When a surface Ir atom (bonded to 12 Ir; 3.4 Å below the surface's top heavy atom; one of 16 alike) of 0.25 ML O(fcc)/Ir(111)-(2×2) is calculated with r²SCAN ΔSCF on r²SCAN+rVV10 geometries, the core-level Ir 4f7/2 binding energy (from the Fermi level, calibrated to one measured line) is 60.88 eV, the core-level Ir 4f7/2 binding-energy shift (relative to the substrate's own line) is 0.07 eV, the initial-state part of the Ir 4f7/2 shift (relative to the substrate's own line) is 0.07 eV and the final-state (screening) part of the Ir 4f7/2 shift (relative to the substrate's own line) is 0.00 eV.